CCSD(T) with measured sublimation enthalpies run on the reaction Rh(MeCp)(chd)(g) + 12 O2(g) → Rh(s) + 12 CO2(g) + 15/2 H2(g), chd: 1,3-cyclohexadiene finished: reaction enthalpy at 298 K = -50.60 eV
rev-vdW-DF2 run on O adsorbed on Al/Ru-terminated RuAl(110), 5.3 O/nm² adlayer (4 per cell), weakest-bound atom in its most stable position, in the presence of the other adatoms finished: largest O-induced displacement of a host atom (all O atoms in the cell combined) = 0.30 Å, total strain energy of the substrate in the simulation cell, arising from all its O atoms = 0.74 eV
TASK run on V_O–N complex near the a-HfO2/a-In2O3 interface, 5.4 Å deep in a-HfO2, measured from interface 1 (remark: one site in one model; shallow levels aren't counted; the passivant doesn't stay bonded at the defect; the defect moves or rebonds away from this site; a nearby site is lower; a lower state of another sort isn't counted; includes a wider rearrangement of the stack; a more oxidized form may be more stable) finished: stable charge state at the a-In2O3 VBM = 5 e
LAK on r²SCAN geometries run on In-Ga-Zn oxide (amorphous, 1:2:1 metal atomic ratio), O atom (bonded to 1 In and 2 Ga at 1.83 to 2.17 Å) (the higher in coupling of 2 such), sample 5, generated by quenching, no defect introduced (remark: such values missed their lab check; a learned potential made the glass) finished: ¹⁷O quadrupolar coupling constant C_Q = 5.17 MHz
r2SCAN run on oxygen vacancy near the SiO2/Si(001) interface, depth in Si = 0.3 Å, relative to interface 1 (remark: one site in one model; shallow levels aren't counted) finished: stable charge q for E_V ≤ E_F ≤ E_C of Si = 0.00 e
binary-encounter-Bethe (BEB) theory on G0W0 levels//ωB97X-D3(BJ) run on gaseous Sn(allyl)2, name: bis(allyl)tin (remark: not checked against measurements) finished: electron energy at which the ionization cross section peaks = 64 eV
rev-vdW-DF2 run on N2H4 on Ir(211) in the presence of preadsorbed EtCp (1.6 ligands/nm²), in-plane cell area 1.82 nm² (remark: this method missed its lab check on clean surfaces) finished: ΔE_ads (negative for stable adsorption) = -1.64 eV
r2SCAN run on amorphous In-Ga mixed oxide with a molar In-to-Ga ratio of 3:1, O atom (bonded to 4 In; 2.98 Å from the defect) at interstitial H (charge -1; as a hydroxyl; nearest metals In at 2.5 Å, Ga at 2.7 Å, In at 2.8 Å, In at 2.8 Å and In at 3.1 Å) (remark: not checked against measurements; a learned potential made the glass; metals trap two of the electrons, and in HSE06 such forms are almost never as stable as charge +1; without the cell's charged background, about 0.2 eV higher per unit of positive charge; with the core hole its sign may differ) finished: initial-state O 1s core-level binding energy shift relative to the O average in the defect-free film = -0.38 eV, ΔE_B(O 1s, initial state) with respect to the same site in the defect-free cell = -0.04 eV
LAK on r²SCAN geometries run on amorphous In-Ga mixed oxide with a molar In-to-Ga ratio of 1:5, O atom (bonded to 3 In and 1 Ga; to 2 In and 1 Ga without the defect; 3.22 Å from the defect) at an O vacancy (charge +2; the missing O was bonded to 1 In and 2 Ga; nearest metals In at 2.3 Å, Ga at 2.5 Å, Ga at 2.9 Å, Ga at 3.1 Å and Ga at 3.3 Å) (remark: such values missed their lab check; a learned potential made the glass; includes a lasting rearrangement of the glass) finished: ¹⁷O quadrupolar coupling constant C_Q = -3.04 MHz
HSE06 run on zinc-blende GaAs in F-43m, Ta on Ga's site, in its lowest form at each charge finished: one third of the trace of the isotropic elastic dipole tensor, Tr(P)/3, in the +2 charge state with the Fermi energy at the valence-band edge (positive if the defect expands the lattice) = 5.4 eV
HSE06 on r²SCAN geometries run on In-Ga-Zn oxide (amorphous, 1:4:1 metal atomic ratio), O atom (bonded to 3 Ga; 3.20 Å from the defect) at interstitial H (charge +1; as a hydroxyl; nearest metals Zn at 2.4 Å, Ga at 2.6 Å, In at 2.7 Å, Ga at 2.9 Å and Ga at 3.3 Å) (remark: such values missed their lab check; a learned potential made the glass) finished: ¹⁷O quadrupolar coupling constant C_Q = 4.10 MHz
RPBE//rev-vdW-DF2 run on N2 on N(CH3)2-precovered Mo(110) (4.5 N(CH3)2/nm²), in-plane cell area 1.12 nm² (remark: the same calculation in rev-vdW-DF2 missed its lab check on clean surfaces) finished: ΔE_ads (negative for stable adsorption) = -0.18 eV, weakening of adsorption relative to the clean surface (positive if weaker) = 0.60 eV
r²SCAN molecular dynamics run on HfO2, recoiling O atom, monoclinic baddeleyite structure, axes a < b < c, β = 99°, bonded to 3 Hf, 192-atom cell at 0 K, kicked along [-0.48 0.21 1], 46° from pointing at a bonded neighbour, on a line that passes 1.1 Å from the O atom 2.5 Å ahead, one trajectory after a recoil of 88.7 eV (remark: the pseudopotentials are a few % off in the closest collision) finished: potential energy relative to the perfect crystal at 27.49 fs = 54.35 eV, potential energy relative to the perfect crystal at 41.47 fs = 32.74 eV, potential energy relative to the perfect crystal at 61.79 fs = 42.77 eV, potential energy relative to the perfect crystal at 92.92 fs = 59.32 eV, potential energy relative to the perfect crystal at 138.65 fs = 53.69 eV, potential energy relative to the perfect crystal at 207.67 fs = 42.59 eV
HSE06 run on ordered Hf0.5Zr0.5O2 in Pc, No. 7, yttrium–tungsten complex (Y_Hf–W_Hf), polar orthorhombic phase, Hf and Zr in alternate (001) planes, charge 0, spin 1/2, about C1 symmetry, nucleus: Y with 7 O at 2.15 to 2.36 Å, part of the defect, 3.8 Å from the atom with the most spin (remark: hardly checked against measurements for such a metal; the isotropic part lacks core polarization) finished: A_iso(⁸⁹Y) = 0.00 MHz, A_dip(⁸⁹Y) (A∥ = A_iso + 2A_dip) = -0.06 MHz
rev-vdW-DF2 run on hydroxylated α-cristobalite SiO2(101) (single silanols, 4.9 OH/nm²), band of the bend of OH bonded to Si (mixed with the Si-O stretch of OH bonded to Si; one mode per cell) at the reacting site after the step O-MoCl4* + H2S → O-MoCl3(SH)* + HCl (earlier: MoCl5 binds at O-H and loses Cl as HCl), in-plane cell area of 1.6 nm² (remark: not checked against measurements; the product may have lower forms) finished: IR intensity per cell with the field normal to the surface = 7.2 km/mol
LC-ωPBE-D3(BJ)/SMD//B3LYP-D4 run on aqueous-phase oxidation of the Si-Si bond of SiH3-SiH3 (Si cluster model) by Cl2, etchant conc. 1 M, single-step oxidation, 3 added explicit H₂O (remark: this method missed its lab check) finished: Gibbs free energy barrier at 25 °C (largest rise from the reactants or any preceding minimum) = 109.9 kJ mol⁻¹, log10 of the Eyring rate constant per bond (s⁻¹) at 25 °C and 1 M etchant = -6.5
r2SCAN run on t-ZrO2:Al (P42/nmc) with 12.5% Al on the cation sublattice and 3.12% charge-compensating V_O on the O sublattice, coherent with the (001) plane of the polar phase at -2% biaxial strain, in its own most stable orientation, one SQS supercell (Zr28Al4O62) (remark: not checked against measurements; the tetragonal cell is distorted, and is tetragonal only on average) finished: shortest edge length of the pseudo-cubic unit cell = 4.936 Å, intermediate pseudo-cubic cell parameter = 5.162 Å, largest pseudocubic lattice parameter = 5.206 Å
HSE06 run on bixbyite In2O3 in Ia-3, Os on In's site, charge +2, spin 3/2, on the In site with 6 O at a mean 2.18 Å, about S6 symmetry, nucleus: In with 6 O at 2.11 to 2.24 Å, 3.86 Å from the atom with the most spin, mean of 6 alike (remark: the isotropic part lacks core polarization) finished: ¹¹⁵In isotropic hyperfine constant = 9.04 MHz, ¹¹⁵In dipolar hyperfine coupling T (A∥ = A_iso + 2T) = 0.77 MHz
DD-r²SCAN run on Si (silicon), cadmium substitutional (Cd_Si), total magnetic moment 3 μB for q = +1 and 2 μB for q = 0 (remark: the spin is unsure; such barriers missed their lab check, and real ones can be far lower) finished: Marcus barrier height for electron trapping at the defect with charge +1 = 1.50 eV, Marcus-theory energy barrier to hole capture, initial charge 0 = 0.01 eV
LAK on r²SCAN geometries run on amorphous In-Zn oxide (In:Zn = 1:2), O atom (of those within 4 Å) whose 1s level changes most at an O vacancy (charge 0) (remark: such values missed their lab check; a learned potential made the glass; some sites may ionize in a larger cell; some sites aren't minima in HSE06; some sites include a lasting rearrangement of the glass) finished: mean magnitude of the ¹⁷O quadrupolar coupling constant C_Q over 26 sites = 2.72 MHz, ¹⁷O NMR quadrupolar coupling magnitude abs(C_Q), lowest of 26 sites = 1.09 MHz, largest absolute ¹⁷O quadrupole coupling constant C_Q among 26 sites = 5.22 MHz, 1σ scatter of absolute ¹⁷O C_Q values over 26 sites = 1.18 MHz, mean magnitude of the ¹⁷O quadrupolar coupling constant C_Q over the 8 sites coordinated by 2 In and 2 Zn = 2.47 MHz, mean magnitude of the ¹⁷O quadrupolar coupling constant C_Q over the 3 sites coordinated by 1 In and 2 Zn = 4.12 MHz
rev-vdW-DF2 run on TaCl5 on unpassivated, bare Pt(111), coverage 0.94 × 10¹⁴ cm⁻², molecular state (remark: the same calculation in r2SCAN+rVV10 missed its lab check) finished: binding energy to the surface (negative if bound) = -1.81 eV
r²SCAN-D4//ωB97X-D3(BJ) run on the gas-phase ligand exchange Rh(acac)(cod) + SiCl4 → Rh(cod)Cl + SiCl3OC(CH3)(CHC(CH3)(O)), acac: acetylacetonate, cod: 1,5-cyclooctadiene (remark: not checked against measurements) finished: 298 K enthalpy of the transition structure for elementary step 2 of 2 on the singlet PES relative to infinitely separated reactants = 28.2 kJ mol⁻¹
DD-PBE0 on HSE06 geometries run on GaN (gallium nitride), hydrogen–lithium complex (H_i–Li_Ga), charge 0, spin 1/2, about Cs symmetry, nucleus: Ga with 4 N at 1.93 to 1.98 Å and 1 Li at 2.69 Å, 1.98 Å from the atom with the most spin (remark: the isotropic part lacks core polarization) finished: Fermi contact term for ⁶⁹Ga = -91.4 MHz, axial hyperfine coupling constant b of ⁶⁹Ga (with A∥ = a + 2b) = 2.37 MHz
HSE06 run on O vacancy near the o-HfO2(100)/a-Al2O3 interface, 2.1 Å from interface 2 on the orthorhombic HfO2 side, site coordinated by 3 Hf (remark: one site in one model; this method missed its lab check; includes rebonding) finished: ΔQ (0/-2) = 7.7 amu^½ Å
rev-vdW-DF2 run on Al(CH3CH(CH2)CH3)2(Me-amd) adsorbed on Al/Cu-terminated θ-CuAl2(101), Me-amd: N,N'-dimethylacetamidinate finished: change in zero-point energy upon adsorption = 0.03 eV, net QTAIM charge on the adsorbate = -0.30 e, work function shift on adsorption at 1 adsorbate per 1.88 nm² = -0.53 eV, highest harmonic wavenumber of the adsorbate = 3075 1/cm
RPBE//r²SCAN+rVV10 run on F-covered Au(100) at a coverage of 0.7 F atoms/nm², starting from the clean surface, reaction F(g) → F(surface), surface area of 1.34 nm² per cell (remark: r2SCAN+rVV10 missed its lab check) finished: mean energy change of the reaction on going from zero to this coverage = -2.59 eV
ωB97M-V/SMD//B3LYP-D4 run on the aqueous cleavage of the In-N bond of In(OH)2(H2O)-NHIn(OH)2(H2O) (a cluster model of InN) by F⁻, 3 further explicit waters, etchant at 1 mol/L, a path on which the metal first binds the new group (remark: this method missed its lab check; includes the metal's uptake of water; the metal may hold too few waters; forms with a further bridge, which can be much lower, were left out) finished: G(reactant complex) − G(separated reactants) at 25 °C = -24.8 kJ mol⁻¹, relative Gibbs energy of TS1 (In-F formation, 25 °C, separated reactants taken as zero) = 3.5 kJ mol⁻¹, relative free energy of TS2 at 25 °C (In-N cleavage, separated reactants taken as zero) = 28.5 kJ mol⁻¹, G_rel of the product complex (25 °C, reference: infinitely separated reactants) = -42.4 kJ mol⁻¹
HSE06 run on corundum (alumina), platinum-on-aluminum substitution (Pt_Al), charge state -3, Pt relaxed off-center finished: on-site force constant of Pt along the softest direction = 9.6 eV/Å², Pt self-force constant in the principal direction of intermediate stiffness = 15.8 eV/Å², on-site spring constant k_max of platinum in the direction of greatest stiffness = 38.6 eV/Å²
r²SCAN+rVV10 run on Bi_6 cluster on the clean TaC(100) surface, prior to any reaction with the substrate (remark: this method missed its lab check) finished: energy of the non-flat (heaped or upright) geometry referenced to the flat-lying geometry = -0.08 eV
PBEsol on r²SCAN geometries run on Be on Ta's site in amorphous TaC, mean over sites (remark: not checked against measurements; a learned potential made the glass) finished: formation energy of the substitutional atom, bulk Be and Ta references = 2.40 eV
r2SCAN run on single added Ni atom in borophosphosilicate glass of composition B:P:Si = 3:2:14, for q = -1, averaged over cells with only the lowest-energy site of each counted (remark: the glass is a bond-switching model) finished: Bader effective charge of Ni, positive for electron loss = 0.58 e, total magnetic moment = 1 μ_B
PBEsol on r²SCAN+rVV10 geometries run on a free-standing (001) film of 6 cation layers cut from polar orthorhombic (Pca21) ZrO2, polar axis c, 1×2 cell, with 2 × (OH⁻ added on the positive face and H⁺ added on the negative face), doped with 1 La for Zr and 1 interstitial H per 53 Å² cell, dopants in the outermost cation layer at the polarization's negative face (remark: the same calculation in r2SCAN+rVV10 missed its lab check; includes a rearrangement of a face with the dopants in the middle) finished: E_seg vs. slab center (negative favors segregation) = -1.622 eV per La